At the DFT (r2SCAN) level, TaRuRhZn (F-43m) shows an ε_2^inter(3 eV) of 22 and an ε_2^inter(5 eV) of 13.
At the DFT (r2SCAN) level, Sr3Zn2Al4 (P-6m2) shows an ε_2^inter(0.5 eV) of 42, an ε_2^inter(0.75 eV) of 39, an ε_2^inter(1 eV) of 23, an ε_2^inter(1.25 eV) of 13, an ε_2^inter(1.5 eV) of 13 and an ε_2^inter(2 eV) of 17.
At the DFT (r2SCAN) level, VMoRu (P4/nmm) shows an ε_2^inter(0.5 eV) of 53, an ε_2^inter(0.75 eV) of 66, an ε_2^inter(1 eV) of 72, an ε_2^inter(1.25 eV) of 54, an ε_2^inter(1.5 eV) of 64 and an ε_2^inter(2 eV) of 41.
At the DFT (r2SCAN) level, V3RuIr2 (P4/mmm) shows an ε_2^inter(3 eV) of 32 and an ε_2^inter(5 eV) of 11.
At the DFT (r2SCAN) level, Ca2Mg3Ga4 (Cmce) shows an ε_2^inter(3 eV) of 11 and an ε_2^inter(5 eV) of 3.9.
According to DFT (r2SCAN), ErGa6 (P4/nbm) has an ε_2^inter(3 eV) of 29 and an ε_2^inter(5 eV) of 6.0.
According to DFT (r2SCAN), Ti4Ru3Zn (Pmmm) has an ε_2^inter(3 eV) of 27 and an ε_2^inter(5 eV) of 11.
According to DFT (r2SCAN), La3Ir2Pd2Ge4 (Immm) has an ε_2^inter(3 eV) of 11 and an ε_2^inter(5 eV) of 8.8.
According to r2SCAN+rVV10, CuInTe2 (copper indium telluride) (R3m) has an ε_2^inter(0.5 eV) of 3.8, an ε_2^inter(0.75 eV) of 2.6, an ε_2^inter(1 eV) of 3.7, an ε_2^inter(1.25 eV) of 6.3, an ε_2^inter(1.5 eV) of 8.9 and an ε_2^inter(2 eV) of 5.4.
According to r2SCAN+rVV10, RhRuTe6 (P-1) has an ε_2^inter(0.5 eV) of 22, an ε_2^inter(0.75 eV) of 25, an ε_2^inter(1 eV) of 25, an ε_2^inter(1.25 eV) of 22, an ε_2^inter(1.5 eV) of 24 and an ε_2^inter(2 eV) of 24.
According to DFT (r2SCAN), Pd3AgSb8 (R-3) has an ε_2^inter(0.5 eV) of 55, an ε_2^inter(0.75 eV) of 35, an ε_2^inter(1 eV) of 46, an ε_2^inter(1.25 eV) of 47, an ε_2^inter(1.5 eV) of 42 and an ε_2^inter(2 eV) of 32.
According to DFT (r2SCAN), YScRhPt (P4mm) has an ε_2^inter(0.5 eV) of 51, an ε_2^inter(0.75 eV) of 28, an ε_2^inter(1 eV) of 25, an ε_2^inter(1.25 eV) of 18, an ε_2^inter(1.5 eV) of 15 and an ε_2^inter(2 eV) of 9.2.
At the DFT (r2SCAN) level, RhPt (R-3m) shows an ε_2^inter(0.5 eV) of 218, an ε_2^inter(0.75 eV) of 104, an ε_2^inter(1 eV) of 62, an ε_2^inter(1.25 eV) of 43, an ε_2^inter(1.5 eV) of 36 and an ε_2^inter(2 eV) of 27.
According to DFT (r2SCAN), SrZrPt2Zn2 (P-3m1) has an ε_2^inter(0.5 eV) of 122, an ε_2^inter(0.75 eV) of 44, an ε_2^inter(1 eV) of 19, an ε_2^inter(1.25 eV) of 11, an ε_2^inter(1.5 eV) of 9.8 and an ε_2^inter(2 eV) of 12.
At the r2SCAN+rVV10 level, HgAsP (P-1) shows an ε_2^inter(0.5 eV) of 38, an ε_2^inter(0.75 eV) of 19, an ε_2^inter(1 eV) of 12, an ε_2^inter(1.25 eV) of 9.0, an ε_2^inter(1.5 eV) of 10 and an ε_2^inter(2 eV) of 12.
At the DFT (r2SCAN) level, Rh2AuIn (P4/mmm) shows an ε_2^inter(0.5 eV) of 48, an ε_2^inter(0.75 eV) of 36, an ε_2^inter(1 eV) of 38, an ε_2^inter(1.25 eV) of 32, an ε_2^inter(1.5 eV) of 28 and an ε_2^inter(2 eV) of 20.